Compound  System  Method  Remark  Result
aqueous oxidation of the Si-H bond of Si-H at a corner of a ten-atom cage cut from silicon and capped with H, as on a (111) face (a cluster model of silicon) by H2SO5  microsolvated by 3 additional waters, 1 M etchant with its components preassociated, oxidation in a single step  ωB97M-V/SMD//B3LYP-D4  this method missed its lab check; probably too high, as this functional overestimates saddles with a long O-O bond  electronic energy of the transition state relative to the separated reactants (Si-O forms, H-O forms, Si-H breaks, O-O breaks and H transfer) 97.2 kJ/mol
the aqueous cleavage of the Ti-O bond of Ti(OH)3-OSi(OH)3 (a cluster model of a silicate of Ti) by OH⁻  3 further explicit waters, etchant at 1 mol/L, hydrolysis  ωB97M-V/SMD//B3LYP-D4  this method missed its lab check; the vibrations don't confirm a saddle; includes the metal's uptake of water; the metal may hold too few waters; forms with a further bridge, which can be much lower, were left out  classical barrier height for Ti–O bond rupture relative to separated reactants -98.1 kJ/mol
Ge–H bond oxidation in GeH3-H by aqueous H2SO5  microsolvated by 3 additional waters, 1 M etchant with its components preassociated, oxidation in a single step  ωB97M-V/SMD//B3LYP-D4  this method missed its lab check; probably too high, as this functional overestimates saddles with a long O-O bond  electronic energy of the transition state relative to the separated reactants (Ge-O forms, H-O forms, Ge-H breaks, O-O breaks and H transfer) 101.6 kJ/mol